Simulation summary

## In₇NAs₆ (R3m), +0.8% biaxial strain in the (0001) plane
r²SCAN results
average volume per atom: 26.9 Å3/atom